Computed values

crystal & space group & case & method & remark & lowest stable defect charge state [e] \\
\hline
CaF2 & Fm-3m & interstitial C & HSE06 & a lower state may be missing; this method missed its lab check & -3 \\
cubic dysprosium(III) oxide & - & fluorine at an interstitial site & DD-RSH-CAM & a lower state may be missing; a further charge may be stable; this method missed its lab check & -1 \\